Calculated properties

Compound; Space group; System; Functional; Remark; Result
Ag5PS4Cl2; Amm2, #38; -0.8% equibiaxial strain in (010); PBE; doubtful; hole effective mass (harmonic mean over directions) 1.454 m0
PdAu6AgIn2; P3m1, #156; at p = 1 GPa; vdW-DF2; doubtful; density of states N(E) averaged over approximately E_F ± 0.2 eV 0.332 states/eV per atom